Simulation summary

Formula & Space group & Case & Theory & Remark & Result \\
\hline
Ag8Al3 & C2/m & neutral Ag vacancy (site 2 of 4), 33-atom cell, Al-rich & MS1 & doubtful: it includes the strain energy of another functional's geometry & defect formation enthalpy ΔH$_{f}$ 0.70 eV \\
HfRuCo$_{2}$B & P2/m & C at the B position, substituted fraction x = 1/6 & r2SCAN & doubtful: the average over energy may be far from the value at the Fermi level itself, and can even change the other way & electronic DOS in a window of about ±0.4 eV centered on the Fermi energy 0.391 states/eV per atom; spin polarization ratio near the Fermi energy -37.72 % \\
MgZnSe2 & P3m1 & Sb substituting for Se (next to 1 Mg and 3 Zn), 1 in 18 & r2SCAN & - & energy of substitution 2.90 eV \\
HfZr$_{4}$Se$_{7}$Te$_{3}$ & P3m1 & - & r2SCAN+D3(BJ) & - & E$_{form}$ -1.41 eV per atom \\
Sb$_{8}$Te$_{3}$ & C2/m & - & LDA & - & electronic DOS in a window of about ±0.4 eV centered on the Fermi energy 0.212 states/eV per atom \\
NaBC(11$\bar{2}$0) & P6$_{3}$/mmc & slab thickness = 7.0 Å & LDA & - & calculated energy gap 1.09 eV \\
Pd$_{3}$Au$_{3}$Ag & P6$_{3}$/m & - & HSE06 & doubtful: it includes the strain energy of another functional's geometry & E$_{form}$ -0.12 eV per atom \\
MnPbTeO6 & P312 & (11-20) surface, 7.7 Å film & HLE16 & not the ground state & total magnetic moment per atom 0.33 μ_B/atom \\
AgCuGa$_{4}$(101) & P4/mmm & slab thickness = 10.2 Å & PBEsol & - & calculated energy gap 0.00 eV \\
Tl$_{2}$ZrBr$_{6}$ & R$\bar{3}$ & - & TASK & - & average electron effective mass 1.80 m_e \\
Cs$_{2}$CuAuCl$_{6}$ & I4/mmm & - & r2SCANh & - & calculated largest energy gap near the Fermi level 2.322 eV; calculated energy separation between the highest filled and lowest empty states 0.729 eV \\
BaSr$_{3}$Bi$_{2}$S & I4mm & - & PBEsol & doubtful: the cell and its end members may not have kept one structure & mixing energy relative to Sr$_{4}$Bi$_{2}$S and Ba$_{4}$Bi$_{2}$S in the I4/mmm structure -40.41 meV per atom \\
LaRhIn(10$\bar{1}$0) & P$\bar{6}$2m & slab thickness = 13.1 Å & PBEsol & - & surface formation energy 1.14 J/m^2 \\
Sr$_{3}$Sn$_{2}$O$_{7}$ & Cmcm & Sc at the Sr position (5-fold site), substituted fraction x = 1/6 & SOGGA & - & calculated largest energy gap near the Fermi level 2.215 eV; calculated energy separation between the highest filled and lowest empty states 0.000 eV \\
In$_{6}$Ga$_{2}$TeSe$_{7}$ & Cm & - & TM & - & calculated energy gap 0.73 eV \\
Ca$_{3}$YZr$_{2}$N$_{6}$(010) & C2/m & slab thickness = 15.1 Å & r2SCAN+D3(BJ) & - & E$_{vac}$ − E$_{F}$ 3.86 eV \\
SnAs & - & free-standing 2D crystal & HISS & - & calculated largest energy gap near the Fermi level 2.038 eV; calculated energy separation between the highest filled and lowest empty states 2.038 eV \\
Ru$_{7}$IrSi$_{8}$ & Fmmm & neutral Ir-on-Si antisite defect (next to 8 Ru), periodic cell with 32 atoms & PBEsol & doubtful & electronic DOS in a window of about ±0.4 eV centered on the Fermi energy 0.412 states/eV per atom \\
Sc$_{3}$S$_{4}$ & I4/mmm & neutral missing S atom (4-fold site), 35-atom supercell, Sc-rich conditions & WC & doubtful: it includes the strain energy of another functional's geometry & defect formation enthalpy ΔH$_{f}$ 0.42 eV \\
Ag$_{2}$GeS$_{2}$Te(100) & Imm2 & slab thickness = 8.3 Å & HISS & - & ionization potential (IP) 6.36 eV \\
V$_{4}$Mo(0001) & R$\bar{3}$m & slab thickness = 17.4 Å & r2SCAN & - & E$_{vac}$ − E$_{F}$ 3.83 eV \\
Ru$_{2}$O$_{5}$ & C2/m & neutral missing O atom (site 2 of 3), periodic cell with 28 atoms & r2SCAN & - & electronic DOS in a window of about ±0.4 eV centered on the Fermi energy 0.491 states/eV per atom \\
MgPSe$_{3}$ & - & free-standing 2D crystal & rev-vdW-DF2 & - & calculated largest energy gap near the Fermi level 2.132 eV; calculated energy separation between the highest filled and lowest empty states 2.132 eV \\
RuRhTe4 & P21/c & - & r2SCAN & - & unit-cell parameter a 6.458 Å; cell length b 6.475 Å; lattice parameter c 6.473 Å \\
Ag$_{3}$Cu$_{4}$(010) & Cm & slab thickness = 6.9 Å & HSE06 & - & calculated energy gap 0.00 eV \\
GaAl$_{5}$As$_{4}$Sb$_{2}$ & P3m1 & - & r2SCAN+rVV10 & - & calculated largest energy gap near the Fermi level 0.245 eV; calculated energy separation between the highest filled and lowest empty states 0.245 eV \\
Mn$_{2}$Fe$_{3}$Pd$_{3}$Ni$_{2}$(110) & P4mm & slab thickness = 5.7 Å & PBEsol & not the ground state & surface formation energy 2.05 J/m^2 \\
CaZrO$_{3}$ & - & thin (010)-oriented layer, around 10 Å in thickness, indices relative to the ordered structure's axes & HSE06 & - & CBM depth below vacuum 1.17 eV \\
BaRuO$_{4}$ & P2$_{1}$/c & S at the O position (site 4 of 4), substituted fraction x = 1/16 & PBEsol & doubtful: the cell isn't fully relaxed & energy of substitution 1.59 eV \\
AgTeF6 & P-31c & Se substituting for Te, 1 in 4 & MS0 & - & electronic DOS in a window of about ±0.4 eV centered on the Fermi energy 0.190 states/eV per atom \\
NaSr$_{2}$O$_{6}$At & Fm$\bar{3}$m & - & PBEsol & - & E$_{form}$ -1.75 eV per atom \\
Ce$_{2}$S$_{3}$O & Pn$\bar{3}$m & - & PBEsol & - & atomic volume 20.4 Å3/atom \\